Calculated properties

amorphous In-Ga oxide (In:Ga = 1:1), O atom (bonded to 1 In and 2 Ga; 2.17 Å from the defect) at an O vacancy (charge +2; the missing O was bonded to 1 In and 3 Ga; nearest metals Ga at 2.2 Å, Ga at 2.3 Å, Ga at 2.3 Å, In at 2.7 Å and Ga at 3.0 Å) by r2SCAN meta-GGA (remark: not checked against measurements; a learned potential made the glass; without the cell's charged background, about 0.2 eV higher per unit of positive charge; with the core hole its sign may differ) -> O 1s binding energy shift without final-state effects, relative to the O average in the defect-free film 0.47 eV, initial-state O 1s core-level shift (CLS) from the same atom's binding energy in the pristine structure 0.80 eV
β-Si3N4(0001) with 6.0 NH2/nm² and 6.0 NH/nm², band of the rock of CH3 bonded to N (mixed with the antisymmetric N-C stretch of CH3 bonded to N; the lower in wavenumber of 2 such; 10 modes per cell) at the reacting site after the step N-H* + Hf(NMe2)4 → N-Hf(NMe2)3* + HNMe2, cell area 1.5 nm² by r2SCAN+rVV10 (remark: such values missed their lab check in r2SCAN+rVV10; the product may have lower forms) -> ω_harm (intensity-weighted mean) 1119 1/cm, harmonic frequency with H replaced by D 910 1/cm
the reaction SiH3Cl* → SiH2Cl* + H* on Si-terminated IrSi(011) (axes b < a < c) precovered with 8.9 Cl per nm², 1.57 nm² cell by optB88-vdW//rev-vdW-DF2 (remark: the same calculation in rev-vdW-DF2 missed its lab check on clean surfaces' barriers; the layer rearranges into a higher form than its reference, and a lower one may exist; the saddle has no imaginary mode on a rigid slab; DFT didn't follow the whole path) -> E_a,rev (from separately adsorbed products) 1.36 eV
α-cristobalite SiO2(101) surface with 4.9 single silanol groups per nm², band of the rock of CH3 bonded to C (mixed with the C-C stretch of CH3 bonded to C; the 3rd highest in wavenumber of 3 such; one mode per cell) at the reacting site after the step O-H* + SiMe3(NEt2) → O-SiMe2(NEt2)* + CH4, cell area 1.6 nm² by DFT (PBEsol) (remark: not checked against measurements; the product may have lower forms) -> IR band intensity per simulation cell (electric field along the surface normal) 1.8 km/mol
amorphous oxide with a metal composition of In:Ga:Zn = 3:1:2, Ga atom (with a share of the trapped electrons; neighbours O at 1.90, 1.94 and 1.95 Å; nearest metal Zn at 2.49 Å; 1.61 Å from the defect) at an O vacancy with one H 3.6 Å away (charge -1; as H on metal; the missing O was bonded to 3 In and 1 Ga; the metals nearest to the vacant site are Zn at 1.5 Å, Ga at 1.6 Å, In at 2.5 Å, Zn at 2.8 Å and Zn at 3.5 Å) by r2SCAN meta-GGA (remark: such values missed their lab check; a learned potential made the glass; it may ionize in a larger cell; metals trap two of the electrons, and in HSE06 such forms are almost never as stable as charge +1) -> nuclear quadrupole coupling constant C_Q of ⁷¹Ga -17.4 MHz, η (EFG) 0.42
silicon carbide in F-43m, cubic, Ge_Si at the Si core of the 90° Shockley partial dislocation, Burgers vector 1/6⟨112⟩, line along ⟨110⟩, glide plane (111), core structure: glide set, with the double-period reconstruction, one defect per 12.3 Å of line by r2SCAN meta-GGA -> shortest bond length of Ge at the dislocation core in the 0 charge state 1.94 angstrom, net atomic charge of Ge at the dislocation core from Löwdin population analysis, charge state 0 0.61 e, separation between the most favourable binding site and the centre of the dislocation core in charge state 0 0.8 angstrom, excess Voronoi volume, in the undecorated dislocation core, of the lowest-energy site for defect charge 0 11.7 %
(0001) face of ruthenium with 25% of its hcp hollows filled by oxygen in a 2×2 superstructure, Br atom (in Br3Ti; bonded to Ti, and to Ru of the surface) of reacted TiBr4 (split into Br3Ti (on O and Ru) and Br (on Ru)), surface coverage 0.99 nm⁻² by r2SCAN ΔSCF on r2SCAN+rVV10 geometries (remark: not checked against measurements; other products may be lower) -> Br 3d5/2 BE shift (after adding the work function of the surface without adsorbates, reference: Br attached to Ti in TiBr4 vapor) -1.86 eV, Br 3d5/2 BE shift, initial-state part (adsorbate-free surface WF added, reference: Br bonded to Ti in gas-phase TiBr4) 0.35 eV, Br 3d5/2 BE shift due to final-state effects, referenced to Br bound to Ti in TiBr4 vapor (WF of the adsorbate-free surface added to the BE) -2.21 eV
amorphous oxide with a metal composition of In:Ga:Zn = 2:1:2, O atom (bonded to 1 In, 1 Ga and 1 Zn; 3.19 Å from the defect) at two interstitial H from a split H2 (charge 0; as one H on metal and a hydroxyl; the metals nearest to either H are In at 1.9 Å, Zn at 2.4 Å, Zn at 2.4 Å, Zn at 2.5 Å and Zn at 2.5 Å) by LAK on r2SCAN geometries (remark: such values missed their lab check; a learned potential made the glass) -> nuclear quadrupole coupling constant C_Q of ¹⁷O 4.79 MHz
reaction Si2H6* + Cl* → SiH3SiH2* + HCl* on Si-terminated tetragonal WSi2(112) precovered with 8.0 Cl per nm², surface cell area 1.24 nm² by RPBE//rev-vdW-DF2 (remark: the layer has a lower arrangement that the search missed; the barrier may be too high, as the path starts above the reactants' lowest state; the surface itself rearranges; the layer rearranges into a higher form than its reference, and a lower one may exist; may include a further rebuilding of the surface) -> ΔE_a,app (covered − clean), with gas-phase reference states 2.55 eV
AbC AcB structure of the antiparallel (AP) bilayer with CdCl2 above HfSe2, sites labeled bottom to top, uppercase for anions and lowercase for cations, strained to the same lattice parameter by DFT-LDA (remark: not checked against measurements) -> vertical separation between the closest atomic planes of neighboring layers 2.923 angstrom, electrostatic potential step Δφ across the slab (vacuum above minus below) 89.5 mV, rigid-layer shear mode frequency 15.6 1/cm, interlayer breathing mode of rigid layers 31.0 1/cm
a bilayer of H-WSTe (S-W-Te from the bottom) in AbA BaB stacking, sites lettered from the bottom, anions in capitals by r2SCAN+rVV10 (remark: not checked against measurements; rough, as the gap is nearly or fully closed) -> electrostatic potential step Δφ across the slab (vacuum above minus below) 2724.5 mV, sheet density of electrons donated by the lower layer to the upper layer 5.80 ×10¹² cm⁻²
amorphous In-Zn mixed oxide with a molar In-to-Zn ratio of 1:1, metal with a share of the trapped electrons at interstitial H (charge -1; with two electrons trapped on metals) by HSE06 ΔSCF on r2SCAN geometries (remark: not checked against measurements; a learned potential made the glass; without the cell's charged background, about 0.2 eV higher per unit of positive charge; most sites may ionize in a larger cell; most sites include a lasting rearrangement of the glass; most sites are probably less stable than at charge +1) -> ΔE_B(Zn 2p) relative to the Zn average in the defect-free film (mean of 13 sites where the atom is Zn) -0.12 eV, Zn 2p XPS binding-energy shift from the element's average in the defect-free film (lowest of 13 sites occupied by Zn) -0.47 eV, Zn 2p core-level binding energy shift relative to the Zn average in the defect-free film (maximum over 13 sites where the atom is Zn) 0.39 eV
P21/c-phase ZrO2 with 6.25% of the cation sites taken by La and 3.12% of the anion sites taken by Cl, no applied stress, one SQS realization with cell contents Zr30La2O62Cl2 by r2SCAN+rVV10 (remark: not checked against measurements) -> K_VRH 162 GPa, VRH shear modulus 87 GPa
wurtzite GaN in P63mc, B on Ga's site next to Mn on Ga's site, charge +1, spin 3/2, about C1 symmetry, nucleus: Ga with 4 N at 1.94 to 1.98 Å, 3.12 Å from the atom with the most spin by r2SCAN on HSE06 geometries -> ⁶⁹Ga quadrupolar coupling constant C_Q 11.6 MHz, atomic spin population (Voronoi partitioning) 0.012 electrons
reaction Zr(N(CH3)2)3Cp(g) + 4 AlH3(N(CH3)3)(g) → ZrAl3(s) + AlCp(g) + 4 N(CH3)3(g) + 3 CH3NCH2(g) + 15/2 H2(g) by RPBE//rev-vdW-DF2 (remark: this method missed its lab check, putting depositions too far uphill) -> reaction energy from total electronic energies 3.02 eV, free energy of reaction, ΔG_r, at 200 °C and a partial pressure of 1 bar for each gas -4.21 eV, free energy of reaction, ΔG_r, at 300 °C and a partial pressure of 1 bar for each gas -5.55 eV, free energy of reaction, ΔG_r, at 400 °C and a partial pressure of 1 bar for each gas -6.90 eV
O vacancy with added H and F near the interface of monoclinic HfO2(001) on amorphous SiO2, 0.2 Å inside the m-HfO2 layer, measured from interface 1 by HISS (remark: one site in one model; includes a wider rearrangement of the stack; not checked against measurements) -> binding energy (positive if bound) relative to free H and F atoms, charge -1 before and after 8.55 eV
aqueous-phase reaction between Si(NH2)2(OSiH3)(NHSiH3) and H2O2 forming SiH3(NH2) and Si(NH2)2(OOH)(OSiH3), 1 M undissociated species in pure water, implicit solvent only by PBE0-D3(BJ)/SMD//B3LYP-D4 (remark: checked against only a few measurements) -> Gibbs free energy change for the reaction at 25 °C -14.1 kJ mol⁻¹
the reaction Ti(CH3)2Cp2* → Ti(cyclo[CCHCHCHCH])(CH3)2(Cp)* + H* on Si-terminated C54-TiSi2(111) precovered with 8.8 Cl per nm², 1.82 nm² cell by harmonic transition-state theory on r2SCAN+rVV10//rev-vdW-DF2 (remark: the same calculation in rev-vdW-DF2 missed its lab check on clean surfaces' barriers; the surface itself rearranges; the layer rearranges into a lower form than its reference; the barrier may be far too high, as the path may not begin at the reactant's lowest pose; counts from the reactant's rearranged layer; the top may be too high, as its layer is in a higher form than the reactant's; may include a further rebuilding of the surface; may be too fast, as any rise to the separated fragments isn't counted) -> log10 of the forward rate coefficient in s⁻¹ at 200 °C -17.5, log10 of the forward rate coefficient in s⁻¹ at 300 °C -12.1, log10 of the forward rate coefficient in s⁻¹ at 400 °C -8.3
CaF2 in Fm-3m, La on Ca's site next to a vacancy of Ca, charge -1, atom: F with 1 La at 2.30 Å and 2 Ca at 2.30 Å, 2.3 Å from the defect by PBEsol ΔSCF on r2SCAN geometries (remark: such values missed their lab check, which had only other elements) -> F 1s XPS chemical shift relative to the defect-free host -0.44 eV
bare tetragonal SrTiO3(001), TiO2-ended, ordered monolayer of the sulfonic acid C18H38O3S (R-SO3H → RSO3* + H*, R = octadecyl, H* on a surface anion), surface density 2.2 molecules per nm², 2 in each cell by BEEF-vdW on rev-vdW-DF2 geometries (remark: not checked against measurements) -> SAM formation energy per molecule vs the unfunctionalized surface and gas-phase precursor (negative if exothermic) -3.49 eV
HfZrO4 in Pc, La on Hf's site next to W on Hf's site, polar orthorhombic phase, Hf and Zr in alternate (001) planes, charge -1, spin 1, about C1 symmetry, nucleus: Hf with 7 O at 2.04 to 2.24 Å, 3.46 Å from the atom with the most spin by r2SCAN on HSE06 geometries -> atomic spin population (Voronoi partitioning) 0.004 electrons
carbon in Fd-3m, cubic, substitutional oxygen impurity next to a substitutional germanium impurity, charge +1, spin 1/2, about Cs symmetry, nucleus: C with 4 C at 1.53 to 1.55 Å, 2.32 Å from the atom with the most spin, mean of 2 alike by DD-PBE0 on HSE06 geometries -> ¹³C Fermi contact term a 40.4 MHz, anisotropic ¹³C HFC A_aniso (A∥ = A_iso + 2A_aniso) 5.13 MHz, atomic spin population (Voronoi partitioning) 0.042 electrons
gas-phase formation of Sc(C2H5)3 and Zn(C2H5)Cl from Sc(C2H5)2Cl and Zn(C2H5)2 via ligand exchange by PW6B95-D3(BJ)//ωB97X-D3(BJ) (remark: not checked against measurements) -> ΔH_rxn at 298 K 75.9 kJ mol⁻¹
product complex of the gas-phase ligand exchange Ru(acac)2(CO)2 + Al(CH3)2Cl → Ru(acac)Cl(CO)2 + Al(acac)(CH3)2, singlet; acac: acetylacetonate by ωB97X-D3(BJ) -> S − ΣS(free reactants) at 298 K, 1 bar -217.5 J/(mol K), d(O–Al) of the additional bond between the reactants 2.09 angstrom, O-Al MBO (additional reactant–reactant bond) 0.28, overall charge on the first reactant's atoms by Hirshfeld (stockholder) partitioning 0.44 e
h-BN in P63/mmc, C on B's site next to a vacancy of N, at the measured lattice, charge -1, spin 1/2, about C1 symmetry, nucleus: B with 2 N at 1.41 to 1.45 Å and 1 C at 1.55 Å, 1.55 Å from the atom with the most spin by HSE06 hybrid DFT (remark: this charge is never the stable one; in a test radical the isotropic part was over 25% off the all-electron value) -> boron-11 hyperfine tensor eigenvalue closest to zero -11.1 MHz, intermediate-magnitude principal value of A(¹¹B) -18.3 MHz, ¹¹B hyperfine tensor eigenvalue of largest magnitude -24.4 MHz, core-polarization contribution to the ¹¹B isotropic hyperfine coupling constant -4.01 MHz
(0001) face of hexagonal-phase La2O3 after hydroxylation, with OH at an areal density of 10.0 nm⁻², surface O atom (bonded to 2 H and 2 La; donating an H bond to Cl, donating an H bond to O; 0.2 Å above the adsorbate-free surface's top heavy atom) beside intact adsorbed HfCl4, surface coverage 0.83 nm⁻² by r2SCAN ΔSCF on r2SCAN+rVV10 geometries (remark: its lab check passed, but had no case like this; one of several forms of this termination; the surface is metastable, as it has a lower form; the substrate's O line converged slowly; a bond of the surface opens; a little less sure, as it converged slowly) -> O 1s binding energy shift relative to the substrate peak 3.99 eV, ΔBE_final(O 1s) vs. substrate peak 1.80 eV
bare α-Al2O3(0001), reaction Zr(NMe2)4 → Zr(NMe2)3* + NMe2* (dissociative adsorption), 1.37 nm² supercell by r2SCAN+rVV10 -> zero-point energy correction to the adsorption energy before reaction 0.06 eV
Hf0.5Zr0.5O2:La,Ce (P21/c monoclinic), La on 6.25% and Ce on 3.12% of cation sites, compensating vacancies on 1.56% of O sites, no applied stress, one SQS realization with cell contents Zr15Hf14La2CeO63 by r2SCAN+rVV10 -> mean bond length around Hf 2.130 angstrom
amorphous oxide with a metal composition of In:Ga:Zn = 2:3:1, In atom (bonded to 6 O; 2.98 Å from the defect) at interstitial H (charge +1; as a hydroxyl; nearest metals Ga at 2.3 Å, Ga at 2.6 Å, In at 2.6 Å, In at 3.0 Å and Ga at 3.0 Å) by r2SCAN meta-GGA (remark: not checked against measurements; a learned potential made the glass; without the cell's charged background, about 0.2 eV higher per unit of positive charge; with the core hole its sign may differ) -> In 1s binding energy shift without final-state effects, relative to the In average in the defect-free film -0.09 eV, initial-state In 1s core-level shift (CLS) from the same atom's binding energy in the pristine structure 0.14 eV
monoclinic hafnia, hydrogen at an interstitial site next to an oxygen-site vacancy, O site, CN = 3 (Hf), d_avg = 2.08 Å, M = 1 μB (q = +2), 0 μB (q = +1), metastable at q = +1 by HSE06 hybrid DFT (remark: one charge is never the lowest (negative U); the pair isn't bound at some charges; such values missed their lab check) -> free-to-bound emission linewidth at 0 K (electron capture in charge state +2) 0.46 eV
CH2 on the Si-terminated (111) surface of CoSi2 precovered with 5.4 N/nm², surface cell area 1.12 nm² by RPBE//rev-vdW-DF2 (remark: the same calculation in rev-vdW-DF2 missed its lab check on clean surfaces; the surface itself rearranges; the layer rearranges into a lower form than its reference; may include a further rebuilding of the surface; the layer is metastable) -> formation energy referenced to gas-phase CH4 and H2 1.20 eV, shift in adsorption energy vs. the clean surface (positive if weaker) 0.02 eV
osmium in P6_3/mmc, hexagonal, shear plane (0001), shear direction [1-100], remaining stresses zero by r2SCAN meta-GGA -> interatomic distance of the Os-Os neighbours stretched most by the load at 0% strain in shear 2.675 angstrom, interatomic distance of the Os-Os neighbours stretched most by the load at 1.4% strain in shear 2.694 angstrom, interatomic distance of the Os-Os neighbours stretched most by the load at 3.5% strain in shear 2.725 angstrom, interatomic distance of the Os-Os neighbours stretched most by the load at 7% strain in shear 2.785 angstrom, interatomic distance of the Os-Os neighbours stretched most by the load at 10.5% strain in shear 2.866 angstrom, interatomic distance of the Os-Os neighbours stretched most by the load at 12.2% strain in shear 2.920 angstrom